formula & symmetry & method & formation energy [eV per atom] \\
\hline
Sc2Zn2Sn & Cmmm & r²SCAN+rVV10+SOC & -0.53 \\
Ir2PdLi3 & Cmmm, No. 65 & MS0 & 0.02 \\
copper selenophosphate & P-43m, No. 215 & r²SCAN+SOC & -0.17 \\
NiInBi & P63mc, No. 186 & PET-OMat-S (machine-learned potential) & 0.05 \\